Simulation summary

| crystal | symmetry | case | method | remark | result |
|---|---|---|---|---|---|
| NH2 on the (110) surface of tungsten | - | - | rev-vdW-DF2 | - | net Bader charge on the adsorbate -0.51 e; work function change on adsorption (one adsorbate per 1.14 nm²) -0.36 eV; highest harmonic wavenumber of the adsorbate 3404 cm-1 |
| pristine amorphous InGaZnO4 surface | - | etch step *Ga + *OH + HBr(g) → *Ga-Br + H2O(g) (HBr turning OH into H2O, with its Br going to Ga; once the site has reacted with 1 HBr), 1.16 nm² surface cell | ωB97M-V//r²SCAN+rVV10 | not checked against measurements; one patch of a glass that a learned potential made; other bonds change too | reaction energy (from the separated reactants to the separated products, at the best site found) -0.94 eV |
| gas-phase dissociation AlCl(OEt) → Al(OEt) + Cl | - | - | r²SCAN-D4//ωB97X-D3(BJ) | not checked against measurements | bond dissociation energy at 0 K 3.28 eV |
| germanium-I | - | point defect Y_Ge, charge state -1, Y relaxed off-center | r2SCAN | rough, as an atom is too loosely held to be harmonic | on-site force constant of Y (softest direction) 4.2 eV/Å²; on-site force constant of Y (intermediate direction) 4.2 eV/Å²; on-site force constant of Y (stiffest direction) 10.2 eV/Å² |
| bare Ru(0001) surface | - | reaction [C2H3O2]* + HfCp2Cl2 → Cl* + [C2H3O2]Hf(C5H5)2Cl* (HfCp2Cl2 = dichlorobis(cyclopentadienyl)hafnium) at a full inhibitor layer of acetic acid (bound by AcOH → C2H3O2* + ½ H2; 7.6 per nm²), less one molecule per cell,, 1.57 nm² supercell | r²SCAN+rVV10 | not checked against measurements; from a constrained structure, not a true saddle | transition-state energy (relative to the separated reactants) 1.40 eV; activation barrier (from the adsorbed state) 1.89 eV |
| beta-silicon nitride | - | V_N-Ti_Si complex, charge -3, spin 1, on the N site with 3 Si at a mean 1.74 Å, about Cs symmetry, nucleus: N with 3 Si at 1.71 to 1.83 Å, 3.76 Å from the atom with the most spin, mean of 2 alike | PBEsol on HSE06 geometries | the ground state is unsure | isotropic ¹⁴N hyperfine coupling a 6.27 MHz; axial ¹⁴N hyperfine coupling b (A∥ = a + 2b) 0.32 MHz; quadrupole coupling eQVzz/h of ¹⁴N -2.11 MHz; net spin on the atom (in its Voronoi cell) 0.021 electrons |
| pristine Ir(111) | - | N atom (bonded to 3 F, and to Ir of the surface) of intact adsorbed NF3, coverage 0.98 × 10¹⁴ cm⁻² | r²SCAN+rVV10 | at best metastable, as a reacted form is lower | bond length N-F 1.40 Å; bond length N-Ir (to the surface) 2.03 Å; height above the adsorbate-free surface's top heavy atom 2.2 Å |
| the gas-phase ion-pair formation e⁻ + NiCl2(SMe2) → NiCl2⁻ + Me2S⁺ + e⁻ | - | - | ωB97M-V//ωB97X-D3(BJ) | not checked against measurements | thermochemical threshold energy at 0 K 6.71 eV |
| bare wurtzite ZnO(10-10) | - | ordered monolayer of the thiol C4H10S (R-SH → RS* + H*, R = butyl, H* on a surface anion), surface density 3.98 molecules per nm², 2 in each cell | optB88-vdW on rev-vdW-DF2 geometries | this kind of calculation missed its lab check; such changes were mostly too negative | change in work function on coating (the step in the vacuum level, with no band bending) -0.69 eV |
| AlCl on the (211) surface of rhodium | - | - | r²SCAN+rVV10//rev-vdW-DF2 | the same calculation in rev-vdW-DF2 missed its lab check on binding energies; the slab's lower magnetic state isn't used | harmonic free energy of adsorption at 10 Pa (200 °C) -3.51 eV; harmonic free energy of adsorption at 10 Pa (300 °C) -3.28 eV; harmonic free energy of adsorption at 10 Pa (400 °C) -3.05 eV |
| Si(111), with one H on each top Si atom | - | etch step (*Si)SiBr3 + HF(g) + H2O(g) → *SiH + H2O(g) + SiBr3F(g) (HF breaking the last Si-Si back bond, with H2O as the proton's relay), 1.15 nm² cell | r²SCAN+rVV10 | the saddle covers only a later part of the step | Si-F distance at the transition state (a bond that the reaction forms) 1.62 Å; O-H distance at the transition state (a bond that the reaction forms) 1.00 Å; Si-H distance at the transition state (a bond that the reaction forms) 2.16 Å; F-H distance at the transition state (a bond that the reaction breaks) 2.53 Å; O-H distance at the transition state (a bond that the reaction breaks) 1.07 Å; Si-Si distance at the transition state (a bond that the reaction breaks) 3.19 Å |
| one Bi atom on free-standing monolayer h-BN with a divacancy | - | where it lands, in a periodic sheet of 70 atoms | r²SCAN+rVV10 | - | highest filled level relative to the vacuum (on the atom's side) -4.23 eV; lowest empty level relative to the vacuum (on the atom's side) -3.09 eV |
| amorphous In-Ga-Zn oxide (In:Ga:Zn = 2:2:1) | - | O atom (bonded to 1 In, 1 Ga and 1 Zn at 1.83 to 2.10 Å), defect-free, quenched sample 8 | HSE06 on r²SCAN geometries | such values missed their lab check; a learned potential made the glass | quadrupole coupling C_Q of ¹⁷O 4.39 MHz |
| an isolated pair of neutral Mg and Ta atoms | - | lowest electronic state found, the interaction energy over the bare nuclei's repulsion | scalar-relativistic r²SCAN | not checked against measurements; lacks spin-orbit coupling, which matters here | screening function (2.6 Å apart) -0.000121 |
| H-terminated Si0.5Ge0.5(100)-(2×1) (one H per dimer atom) | - | band of the symmetric C-H stretch of CH3 bonded to Si (3 modes per cell) at the reacting site after the step Si-H* + SiMe3(NMe2) → Si-SiMe3* + HNMe2, cell area 1.2 nm² | PBEsol | not checked against measurements; one random arrangement of the alloy; the product may have lower forms; rough, from few k-points | infrared intensity (per cell, summed over both in-plane directions) 6.6 km/mol |
| an isolated pair of neutral In and Cs atoms | - | lowest electronic state found, relative to the separate atoms | scalar-relativistic Hartree-Fock | not checked against measurements | interaction energy (2.4 Å apart) 3.065 eV; interaction energy (2.6 Å apart) 1.624 eV; interaction energy (2.8 Å apart) 0.794 eV; interaction energy (3 Å apart) 0.331 eV |
| a-HfO2 with a surface OH coverage of 6.7 per nm² | - | tetrakis(tert-butoxo)hafnium adsorbed on a full inhibitor layer of butanethiol (bound by BuSH + OH* → C4H9S* + H2O; 3.3 per nm²), less one molecule per cell,, 1.19 nm² supercell, gas pressure 10 Pa | transition-state theory on ωB97M-V//r²SCAN+rVV10 | not checked against measurements; crowded by its periodic images; one patch of a glass that a learned potential made; with estimated vibrations | log10 of the equilibrium fractional coverage by the intact molecule, ignoring reactions (250 °C) -5.9 |
| perovskite cell of 8 SrTiO3 units with co-substitution of 1 Ti by Ta and 1 O by N | - | stress-free P1 cell, most stable ordering found, pseudocubic frame with a ≤ b ≤ c | PBEsol on r²SCAN+rVV10 geometries | not checked against measurements | mean Born effective charge of Ta along a 7.48 e; mean Born effective charge of Ta along b 7.45 e; mean Born effective charge of Ta along c 9.07 e; mean Born effective charge of O along a -3.26 e; mean Born effective charge of O along b -3.25 e; mean Born effective charge of O along c -3.06 e |
| Sn-doped m-Hf0.5Zr0.5O2 (space group P21/c), 6.25 cat.% Sn, with uncompensated O vacancies at 3.12% of O sites | - | fully relaxed Hf15Zr15Sn2O62 supercell, one special quasi-random structure | HSE06 on r²SCAN+rVV10 geometries | not checked against measurements | highest filled level relative to the polar Pca21 phase's (aligned at the anions) -0.17 eV; lowest empty level relative to the polar Pca21 phase's (aligned at the anions) 0.16 eV |
| MgO | Fm-3m | recoiling Mg atom, bonded to 6 O, 184-atom cell at 0 K, kicked about 3° off [211], 37° from pointing at a bonded neighbour, on a line that passes 1.1 Å from the O atom 3.5 Å ahead | r²SCAN molecular dynamics | this method missed its lab check in oxides; from the kinematics of one head-on collision with a free atom | minimum H ion energy to give the threshold recoil (for any lasting damage) 352 eV; minimum He ion energy to give the threshold recoil (for any lasting damage) 111 eV; minimum B ion energy to give the threshold recoil (for any lasting damage) 63.1 eV; minimum F ion energy to give the threshold recoil (for any lasting damage) 54.6 eV; minimum Ar ion energy to give the threshold recoil (for any lasting damage) 57.2 eV; minimum As ion energy to give the threshold recoil (for any lasting damage) 72.7 eV |
| SiH3N(C(CH3)(NCH(CH3)2))(CH(CH3)2) adsorbed on Co(0001) | - | - | RPBE//rev-vdW-DF2 | the same calculation in rev-vdW-DF2 missed its lab check; some starts fell apart, so it may be short-lived | adsorption energy (negative if bound) 0.67 eV; formation energy (against CH4(g), NH3(g), SiH4(g) and H2(g)) 8.98 eV |
| surface reaction CH3C(CH)O(ads) + O(ads) → CH3C(C)O(ads) + OH(ads) on Mo(110) | - | - | harmonic transition-state theory on RPBE//rev-vdW-DF2 | - | log10 of the forward rate constant in s⁻¹ (200 °C, per site at unit coverages) 0.3; log10 of the forward rate constant in s⁻¹ (300 °C, per site at unit coverages) 2.5; log10 of the forward rate constant in s⁻¹ (400 °C, per site at unit coverages) 4.1; log10 of the backward rate constant in s⁻¹ (300 °C, per site at unit coverages) 9.4 |
| rearranged form of fluorinated β-Ga2O3(010), with terminal F and bridging F, after replacing 4.4 O per nm² by 2 F each | - | removal of one surface atom as GaF3(g), 1.37 nm² surface cell | RPBE//r²SCAN+rVV10 | not checked against measurements; a rebuilt layer, which a real surface needn't reach; an upper bound | removal energy (at the easiest site found, with any ligands taken from the surface) 2.24 eV |
| gas-phase dissociative electron attachment e⁻ + AsHMe → AsMe + H⁻ | - | - | CCSD(T)//ωB97X-D3(BJ) | not checked against measurements | thermochemical threshold energy at 0 K 2.14 eV |
| Ca/Si co-substituted wurtzite AlN with cation-site fractions of 8.33% Ca and 8.33% Si | - | (0001) epitaxial film, -3% biaxial strain, alloy modeled by one Al40Ca4Si4N48 SQS, polarization reversal of 48 formula units along the lowest path found without constraints | PBEsol | not checked against measurements | switching barrier 87.0 meV per formula unit |
| amorphous TiO2 with 4.1 OH per nm² | - | reaction O-H* + Ti(NMe2)4 → O-Ti(NMe2)3* + HNMe2 (Ti(NMe2)4 = tetrakis(dimethylamido)titanium) at a full inhibitor layer of acetic acid (bound by AcOH + OH* → C2H3O2* + H2O; 4.1 per nm²), less one molecule per cell,, 1.46 nm² cell, gas at 10 Pa | transition-state theory on HSE06-D3(BJ)//r²SCAN+rVV10 | not checked against measurements; from a constrained structure, not a true saddle; one patch of a glass that a learned potential made; with estimated vibrations | log10 of the net rate per site in s⁻¹, ignoring competing reactions (150 °C) 1.0; log10 of the net rate per site in s⁻¹, ignoring competing reactions (250 °C) -0.6; log10 of the net rate per site in s⁻¹, ignoring competing reactions (350 °C) -1.7 |
| gas-phase dissociative electron attachment e⁻ + SiH2(NMe2)2 → SiH(NMe2)2 + H⁻ | - | - | PBE0-D3(BJ)//ωB97X-D3(BJ) | not checked against measurements | thermochemical threshold energy at 0 K 3.12 eV |
| aqueous cleavage of the Si-Cl bond of Si(OSiH3)3-Cl (a cluster model of SiO2 with leftover Cl) by water | - | extra explicit H2O: 3, medium: pure water, mechanism: direct with no adduct | r²SCAN-D4/SMD//B3LYP-D4 | this method missed its lab check | Gibbs energy of the reactant complex relative to the separated reactants (25 °C) 25.1 kJ/mol; Gibbs energy of the transition state relative to the separated reactants (Si-O forms, Si-Cl breaks and 2 H transfers, 25 °C) 48.0 kJ/mol; Gibbs energy of the product complex relative to the separated reactants (25 °C) -22.7 kJ/mol |
| gas-phase dissociation GaCl3(py) → GaCl2(py) + Cl | - | py: pyridine | ωB97M-V//ωB97X-D3(BJ) | not checked against measurements | bond dissociation energy at 0 K 4.50 eV |
| oxygen vacancy near the Si4O5N2/Si(001) interface | - | 0.3 Å into the amorphous Si4O5N2 from interface 1, total charge 0, reaction: Si-Si + NH3 → Si-NH2 + H-Si | HISS + transition-state theory with a kT/h prefactor | one path at one site in one model; an end point may not be fully relaxed; more than one step, with one saddle converged; not checked against measurements | log10 of the zero-point-corrected reverse rate per second (at 125 °C) -26.6; log10 of the zero-point-corrected reverse rate per second (at 400 °C) -10.3 |
| O-Ru(CO)3(tmm·H)* on amorphous Al2O3 (7.2 OH nm⁻²) formed by chemisorption of Ru(tmm)(CO)3 at a surface O-H site | - | H2 adsorbed, 1.11 nm² supercell | transition-state theory on ωB97M-V//r²SCAN+rVV10 | not checked against measurements; one patch of a glass that a learned potential made; the precursor's own reaction is doubtful; the slab has a lower form | Arrhenius activation energy of molecular desorption (250 °C) 0.03 eV; log10 of the rate constant of molecular desorption in s⁻¹ (150 °C) 12.6; log10 of the rate constant of molecular desorption in s⁻¹ (250 °C) 12.7; log10 of the rate constant of molecular desorption in s⁻¹ (350 °C) 12.8; log10 of the rate constant of molecular desorption in s⁻¹ (450 °C) 12.8 |
| bond scission of adsorbed CH3N(CH)NH that gives CH3N(CH)N* and H* on platinum (111) | - | - | harmonic transition-state theory on RPBE//rev-vdW-DF2 | - | log10 of the forward rate constant in s⁻¹ (200 °C) 5.7; log10 of the forward rate constant in s⁻¹ (300 °C) 7.1; log10 of the forward rate constant in s⁻¹ (400 °C) 8.0; log10 of the backward rate constant in s⁻¹ (300 °C, per site at unit coverages) 6.6 |